Task: estimate the ωB97M-V/SMD//B3LYP-D4 result for the intermediate in the aqueous oxidation of the Ge-Ge bond of Ge(OGeH3)3-GeH3 (a cluster model of germanium under its native oxide) by H2O2 (3 further explicit waters, etchant at 1 mol/L, multistep oxidation; at this point: adduct).
Answer: bond order (Wiberg) of the Ge–Ge linkage to the departing fragment 0.88, IAO partial charge of the central Ge 1.30 e and leaving-germanium IAO charge 0.24 e

Task: estimate the ωB97M-V/SMD//B3LYP-D4 result for the first transition state in the aqueous cleavage of the Ge-Ge bond of Ge(OH)2-Ge on an edge of a ten-atom cage cut from germanium and capped with H, as on a (100) face (a cluster model of germanium) by F⁻ (3 further explicit waters, etchant at 1 mol/L, associative path; at this point: Ge-F forms).
Answer: bond order (Wiberg) of the Ge–Ge linkage to the departing fragment 0.85, IAO partial charge of the central Ge 1.03 e, leaving-germanium IAO charge -0.06 e and Wiberg bond order of the Ge–F bond being formed 0.21

Task: estimate the ωB97M-V/SMD//B3LYP-D4 result for the transition state in the aqueous oxidation of the Ge-Ge bond of Ge(GeH3)2(OH)-GeH3 (a cluster model of germanium) by ClO⁻ (3 further explicit waters, etchant at 1 mol/L, one-step oxidation; at this point: 2 Ge-O bonds form, Ge-Ge breaks and O-Cl breaks).
Answer: bond order (Wiberg) of the Ge–Ge linkage to the departing fragment 0.76, IAO partial charge of the central Ge 0.60 e, leaving-germanium IAO charge 0.23 e and Wiberg bond order of the Ge–O bond being formed 0.43